Calculated properties

When MnCo [Pmma] is calculated with PET-OMat-S (machine-learned potential), the min. optical phonon freq. at Γ (imag. as negative) is 161.6 cm-1.
We ran r2SCAN meta-GGA on rhombohedral Cd2 O6 Sb1 Y1 [R3] (lattice fixed to that of YCd2BiO6) and found that its min. optical phonon freq. at Γ (imag. as negative) is 82.96 cm-1.
When monoclinic Bi1 Cd1 I1 S2 [C2/m] is calculated with r2SCAN meta-GGA, the min. optical phonon freq. at Γ (imag. as negative) is 25.35 cm-1.
When orthorhombic Cd1 Pb3 S2 Se2 [Pmm2] is calculated with r2SCAN meta-GGA, the min. optical phonon freq. at Γ (imag. as negative) is -40.16 cm-1.